Calculated properties

We ran r2SCAN on HSE06 geometries on substitutional carbon on the oxygen site paired with the oxygen vacancy (CO–VO) in bixbyite indium(III) oxide (charge +1, spin 1/2, about C1 symmetry, nucleus: In with 5 O at 2.18 to 2.26 Å and 1 C at 2.21 Å, 2.21 Å from the atom with the most spin) (remark: this charge is never the stable one; the isotropic part lacks core polarization) and found that its ¹¹⁵In isotropic hyperfine constant is -78.7 MHz and its axial hyperfine parameter b for indium-115 (with A∥ = a + 2b) is 6.79 MHz.